Computed values

| compound | case | theory | remark | result |
|---|---|---|---|---|
| gaseous cyclo[CH2CH2CHCHCHCHCHCH] | p = 10 Pa, p(N2) = 100 Pa | unimolecular rate theory on ωB97M-V//PBE0-D3(BJ) | this method missed its lab check on main-group rates; faster routes may be missing | log10 of an upper bound on the total one-step unimolecular decomposition rate in s⁻¹ (100 °C) -17.1; log10 of an upper bound on the total one-step unimolecular decomposition rate in s⁻¹ (200 °C) -9.9; log10 of an upper bound on the total one-step unimolecular decomposition rate in s⁻¹ (300 °C) -5.3; log10 of an upper bound on the total one-step unimolecular decomposition rate in s⁻¹ (400 °C) -2.0; temperature at which an upper bound on the total one-step unimolecular decomposition rate reaches 0.01 s⁻¹ 400 °C |
| gaseous Co(Me-amd)2 | 10 Pa in 100 Pa of N2, Me-amd: N,N'-dimethylacetamidinate | unimolecular rate theory on r2SCAN-D4//PBE0-D3(BJ) | the same calculation in ωB97M-V missed its lab check on main-group rates; a ground state's spin is unsure | log10 of an upper bound on the total one-step unimolecular decomposition rate in s⁻¹ (100 °C) -15.4; log10 of an upper bound on the total one-step unimolecular decomposition rate in s⁻¹ (200 °C) -8.3; log10 of an upper bound on the total one-step unimolecular decomposition rate in s⁻¹ (300 °C) -3.6; log10 of an upper bound on the total one-step unimolecular decomposition rate in s⁻¹ (400 °C) -0.1 |